Computed values

compound; symmetry; system; method; remark; defect formation energy [eV]
tetragonal NbTiZn₂; P4/mmm, No. 123; neutral titanium-site vacancy (V_Ti), 32-atom cell, from the pure elements; r²SCAN+SOC; doubtful: it includes the strain energy of another functional's geometry; 2.65
tetragonal AgNiPd₆; P4/mmm, No. 123; neutral palladium-site vacancy (V_Pd) (next to 4 Ni and 8 Pd), 32-atom cell, from the pure elements; r2SCAN meta-GGA; -; 1.13